Within r2SCANh, HgYBaLi₅Sb₄ (P3m1, No. 156) is found to have a magnetization M of 0.00 Bohr magnetons per atom.
CdP2 (P43212) was studied in r2SCAN+rVV10, where its magnetization M equals 0.00 Bohr magnetons per atom.
Within r2SCAN+U, V₂NiO₆ (P1̄, No. 2) (remark: the magnetic order is undecided) is found to have a magnetization M of 0.22 Bohr magnetons per atom.
Within HSE06, GaZnLiGeP₂S₂ (P2, No. 3) is found to have a magnetization M of 0.00 Bohr magnetons per atom.
Within PBEsol, Al₂Co₄FeSc (I4₁/amd, No. 141) is found to have a magnetization M of 0.62 Bohr magnetons per atom.
Within r2SCAN, ScSbTe (P4/nmm, No. 129) is found to have a magnetization M of 0.00 Bohr magnetons per atom.
Within PBEsol, Ta2O3F3 (I213) is found to have a magnetization M of 0.00 Bohr magnetons per atom.
CrTi₃P₆O₂₄ (R3, No. 146) was studied in HSE06, where its magnetization M equals 0.00 Bohr magnetons per atom.